Pb3Hg3S4Te2 (#156); HSE06; computed smallest direct gap 0.156 eV